DFT results

1. Zn7(SO4)2(OH)10 in P-1: r2SCAN H–O nearest-neighbor distance 0.97 Å, S–O nearest-neighbor distance 1.46 Å, Zn–O nearest-neighbor distance 1.94 Å